First-principles data

With r2SCAN+SOC, we obtain for substitutional germanium on the aluminum site (next to 6 Al and 8 Ni) in Al₄CuNi₂Pt (#99) (1 in every 16 substituted) a DOS near EF (about ±0.4 eV) of 0.327 states/eV per atom.
Calculations on ZrPt₃TeSe₇ (#156) with rVV10 yield a DOS near EF (about ±0.4 eV) of 0.324 states/eV per atom.
With r2SCAN+SOC, we obtain for a neutral lanthanum-on-aluminum antisite defect in AlLa₂Mg (#123) (simulation box of 32 atoms) a DOS near EF (about ±0.4 eV) of 0.826 states/eV per atom.
With GGA-PBEsol, we obtain for Mn2Au9Ag (P4/mmm) (remark: not the ground state) a DOS near EF (about ±0.4 eV) of 0.483 states/eV per atom, a spin polarization near EF of -41.87 % and a largest single-site spin moment (m_max) of 4.193 μB.